Computed values

## NaZnCoF6 [P4_2nm, no. 102]
r2SCAN results
maximum local spin moment: 3.240 μB

## SiPCl [P1, no. 1], -1.6% uniaxial strain along [001]
PBE+D3(BJ) results
remark: doubtful: it relaxed to a cell whose proportions differ from the given one's by over 8%
computed smallest direct gap: 0.765 eV